First-principles data

[RPBE ΔSCF on r2SCAN+rVV10 geometries] bare Pt(111), surface Pt atom (bonded to 2 H and 9 Pt; 0.1 Å above the adsorbate-free surface's top heavy atom; one of 3 alike) beside reacted trisilylamine (split into H3NSi3 (on Pt) and 6 × H (on Pt)), coverage 0.94 per nm² (remark: its lab check passed, but had no case like this; other products may be lower): Pt 4f7/2 core-level binding energy (CLBE, Fermi-level reference, aligned to one measured peak) = 71.31 eV, ΔBE(Pt 4f7/2) vs. the substrate peak = 0.25 eV